Simulation summary

crystal	system	functional	remark	result
stepped silicon (001)-(2×1) surface, rebonded SB edge structure, all other surface sites capped by H	reaction SiHCl3(g) → SiHCl2* + Cl* (dissociative adsorption) at the two atoms of the upper terrace's last dimer (bare Si and bare Si), surface cell area 4.73 nm²	transition-state theory on r²SCAN+rVV10	this method missed its lab check on barriers; a bare dimer is flat rather than buckled in some state	log10 of the rate coefficient in s⁻¹ for crossing the barrier out of the adsorbed state at 800 °C 10.4; log10 of the rate coefficient in s⁻¹ for crossing the barrier out of the adsorbed state at 1000 °C 10.5
amorphous SiO2 with 4.1 OH per nm²	etch step (*O)3SiF + HF(g) + iPrOH(g) → (*O)2SiF2 + *OH + CH3(CH(CH3)(OH))(g) (HF breaking the Si-O back bond, with iPrOH as the proton's relay), at the Si that starts bonded to F at 1.58, O at 1.60, O at 1.61 and O at 1.63 Å, whose 1.61 Å bond breaks, 1.45 nm² cell	transition-state theory on HSE06-D3(BJ)//r²SCAN+rVV10 with a CCSD(T) cluster correction	r2SCAN+rVV10 missed its lab check on barriers; one patch of a glass that a learned potential made; one site of one small amorphous model; the reference surface relaxed to a lower form; the surface is metastable, as it has a lower form	common logarithm of the rate coefficient in s⁻¹ for crossing the barrier from the adsorbed state at 25 °C -5.0; common logarithm of the rate coefficient in s⁻¹ for crossing the barrier from the adsorbed state at 250 °C 2.3; common logarithm of the rate coefficient in s⁻¹ for crossing the barrier from the adsorbed state at 600 °C 6.2
bare silicon (001) wafer surface, 2×1 reconstructed	reaction SiH2Cl2(g) → SiHCl2* + H* (dissociative adsorption) at the two atoms of one dimer (bare Ge and bare Ge), surface cell area 2.36 nm²	transition-state theory on HSE06-D3(BJ)//r²SCAN+rVV10	r2SCAN+rVV10 missed its lab check on barriers	log10 of the rate coefficient in s⁻¹ for crossing the barrier out of the adsorbed state at 800 °C 9.3; log10 of the rate coefficient in s⁻¹ for crossing the barrier out of the adsorbed state at 1000 °C 9.7